Calculated properties

Calculations on interstitial C complexed with vanadium at the Si position in 4H-silicon carbide in P63mc (4H polytype, charge +1, spin 1, on the quasi-cubic site of Si, about C3v symmetry, nucleus: C with 1 C at 1.32 Å and 3 Si at 1.92 Å, 3.07 Å from the atom with the most spin) with DD-PBE0 on HSE06 geometries (remark: the ground state is unsure) yield an isotropic ¹³C hyperfine coupling a of -4.23 MHz, an axial ¹³C hyperfine coupling b (A∥ = a + 2b) of -1.96 MHz and a net spin on the atom (in its Voronoi cell) of 0.097 electrons.